r2SCAN+U predicts that PdFeF$_{6}$ (P$\bar{1}$) has a transport spin polarization for the optimal current direction of 0.0 %, a max. AM spin splitting of 0.00 eV and an average altermagnetic (AM) splitting of opposite-spin bands of 0.000 eV.

r²SCAN predicts that V$_{3}$OF$_{5}$ (Pmn2$_{1}$) has a transport spin polarization for the optimal current direction of 0.0 %, a max. AM spin splitting of 0.00 eV, an average altermagnetic (AM) splitting of opposite-spin bands of 0.000 eV and an energy by which the lowest altermagnetic ordering is favored over its best non-AM competitor of -0.4 meV per magnetic atom.

r²SCAN gives RuO$_{4}$ (ruthenium tetroxide) (C2/c) a transport spin polarization for the optimal current direction of 0.0 %, a max. AM spin splitting of 0.00 eV and an average altermagnetic (AM) splitting of opposite-spin bands of 0.000 eV.

r²SCAN gives Mn2TiO6 (P42/mnm) a transport spin polarization for the optimal current direction of 0.0 %, a max. AM spin splitting of 0.00 eV, an average altermagnetic (AM) splitting of opposite-spin bands of 0.000 eV and an energy by which the lowest altermagnetic ordering is favored over its best non-AM competitor of -8.9 meV per magnetic atom.

r2SCAN+U+rVV10 gives FeBr$_{3}$ (iron(III) bromide) (R$\bar{3}$) a transport spin polarization for the optimal current direction of 0.0 %, a max. AM spin splitting of 0.00 eV and an average altermagnetic (AM) splitting of opposite-spin bands of 0.000 eV.

r2SCAN+U gives FeYF$_{6}$ (R$\bar{3}$) a transport spin polarization for the optimal current direction of 0.0 %, a max. AM spin splitting of 0.00 eV and an average altermagnetic (AM) splitting of opposite-spin bands of 0.000 eV.

r2SCAN+U gives ZnCoO$_{5}$P (C2/c) a transport spin polarization for the optimal current direction of 0.0 %, a max. AM spin splitting of 0.00 eV, an average altermagnetic (AM) splitting of opposite-spin bands of 0.000 eV and an energy by which the lowest altermagnetic ordering is favored over its best non-AM competitor of -2.7 meV per magnetic atom.

r²SCAN gives LiLaReO5 (C2/c) a transport spin polarization for the optimal current direction of 0.0 %, a max. AM spin splitting of 0.00 eV, an average altermagnetic (AM) splitting of opposite-spin bands of 0.000 eV and an energy by which the lowest altermagnetic ordering is favored over its best non-AM competitor of -5.6 meV per magnetic atom.